DFT results

crystal  case  functional  remark  molecular ΔE_ads (negative for binding) [eV]
amorphous HfO2 with 6.7 OH/nm²  tris(cyclopentadienyl)lanthanum adsorbed on a full inhibitor layer of (dimethylamino)trimethylsilane (bound by SiMe3(NMe2) + H* → SiC3H9* + C2H7N; 2.5 per nm²), slab cell with a surface area of 1.19 nm²  rev-vdW-DF2//r2SCAN+rVV10  not checked against measurements; one patch of a glass that a learned potential made  -0.94